Computed values

Compound  Space group  System  Functional  Remark  Result
PbB2GeO6  R-3, no. 148  Bi substituting for Pb (Bi_Pb), 1 in 4  DFT-PBE  -  net spin moment of the cell 0.998 μB; largest spin moment on one atom 0.403 μB
Cs2PdCl4  P4/mmm  neutral Pd vacancy, 28-atom cell  DFT-PBE  doubtful  net spin moment of the cell 2 μB
AlGa2As3  I-4m2, no. 119  neutral Ga vacancy (V_Ga), 54-atom cell  RPBE  doubtful: the moment doesn't fit the electron count, so bands are partly filled on this k-mesh  net spin moment of the cell 1.25 μB; largest spin moment on one atom 0.240 μB
ordered W0.25Mo0.75Se1.5Te0.5  P3m1, no. 156  neutral W antisite on the Se site (W_Se) (site 2 of 6), 36-atom cell  rev-vdW-DF2  doubtful: the moment doesn't fit the electron count, so bands are partly filled on this k-mesh  net spin moment of the cell 1.25 μB; largest spin moment on one atom 0.545 μB
silica  C2, no. 5  Ag substituting for Si (Ag_Si) (site 2 of 4), 25% Ag  DFT (r2SCAN)  -  net spin moment of the cell 1 μB; largest spin moment on one atom 0.354 μB
ferroelectric sodium nitrite  -  neutral O vacancy (V_O), 32-atom cell  DFT (r2SCAN)  -  net spin moment of the cell 2 μB
LaSc2RuO6  R3, no. 146  Ge substituting for Ru (Ge_Ru), 1 in 4  DFT (r2SCAN)  -  net spin moment of the cell 2 μB; largest spin moment on one atom 0.422 μB
ordered W0.75Mo0.25O3  P4, no. 75  Ta substituting for W (Ta_W) (site 3 of 3), 1 in 6  DFT (LDA)  doubtful  net spin moment of the cell 0.485 μB; largest spin moment on one atom 0.034 μB
MnPd  Pm-3m, no. 221  neutral Pd vacancy (V_Pd), 32-atom cell  DFT (LDA)  -  net spin moment of the cell 0.000 μB; largest spin moment on one atom 3.570 μB
ordered Ga0.8Al0.2P  Cm, no. 8  neutral P interstitial (P_i), 30-atom cell  DFT-PBEsol  -  net spin moment of the cell 0.951 μB; largest spin moment on one atom 0.114 μB
ordered Ge0.5Sn2.5N4  F-43m, no. 216  neutral N vacancy (V_N) (next to 1 Ge and 3 Sn), 28-atom cell  LAK  doubtful  net spin moment of the cell 0.481 μB; largest spin moment on one atom 0.077 μB
AlSi2TaO8  I-4m2, no. 119  neutral Si vacancy (V_Si) (site 2 of 2), 24-atom cell  DFT (LDA)  -  net spin moment of the cell 2 μB; largest spin moment on one atom 0.821 μB